Simulation summary

Calculations on InAuCu7 (#44) with GGA-PBEsol yield a mean nearest-neighbour (NN) distance of copper for a coordination number of 12 of 2.635 angstrom.

With GGA-PBEsol, we obtain for a neutral vacant O site (site 1 of 3) in GaYO3 (#15) (vs. pure elements, 40 atoms/cell) a formation energy E_f of 5.00 eV.

With GGA-PBEsol, we obtain for the (001) surface of Pd3AuSn (C2/c) (9.2 Å film) an E_surf of 1.22 J m-2.

Calculations on a neutral Zr interstitial in SnZrHfN (#187) (vs. pure elements, 32 atoms/cell) with r²SCAN yield a formation energy E_f of 5.55 eV.

With MACE-MPA-0 (machine-learned potential), we obtain for PtNiZn3 (C2/c) a bulk elastic modulus of 137 GPa.

With AM05, we obtain for NaBC (P-6m2) a C44 of 47.33 GPa, a Hill-averaged Poisson ratio of 0.185, a polycrystalline P-wave velocity of 10.35 km/s, a transverse acoustic velocity v_T in polycrystalline form of 6.431 km/s and a θ_D from the mean sound velocity of 996.3 K.

Calculations on a Nb-on-Sc substitution (14-fold site) in Sc3Mg5 (#65) (1-in-12 replacement) with optPBE-vdW (remark: doubtful: it includes the strain energy of another functional's geometry) yield a substitution energy of 1.18 eV.

With GGA-PBEsol, we obtain for a neutral vacant Cr site in Cr2TaZrO8 (#65) (vs. pure elements, 24 atoms/cell) a formation energy E_f of 5.43 eV.

Calculations on a neutral vacant As site in ZnBa2AsSb (#11) (supercell of 30 atoms) with HSE06 yield a computed largest spacing between adjacent energy levels near the Fermi level of 1.000 eV and a computed HOMO-LUMO gap of 0.000 eV.

With GGA-PBEsol, we obtain for a vanadium-on-Al substitution in Al2O3 (#60) (1-in-16 replacement) (remark: doubtful: two programs disagree under PBEsol) a largest atomic spin magnetic moment of 1.545 μB.

With GGA-PBEsol, we obtain for ordered InP0.25Sb0.75 (#160) an average volume per atom of 32.2 Å3/atom.

With GGA-PBEsol, we obtain for a neutral vacant Ir site (next to 4 Fe, 6 Ir and 2 Rh) in RhIr2Fe (#25) (vs. pure elements, 32 atoms/cell) (remark: not the ground state) a formation energy E_f of 2.32 eV.

Calculations on WNbHf2C4 (#12) with HSE06 (remark: doubtful: it includes the strain energy of another functional's geometry) yield a formation energy per atom of -0.69 eV per atom.

Calculations on UCs2O4(1 0 0) (#139) (d_slab = 4.4 Å) with HSEsol yield an electron affinity χ of 0.82 eV.

With rVV10, we obtain for BiNiTe(1 0 0) (#31) (d_slab = 11.9 Å) a density of states within about 0.2 eV of the Fermi energy of 0.634 states/eV per atom.

Calculations on a neutral H interstitial in CoC4N2H8O4 (#12) (supercell of 38 atoms) with DD-r2SCANH (remark: doubtful) yield a computed largest spacing between adjacent energy levels near the Fermi level of 3.025 eV.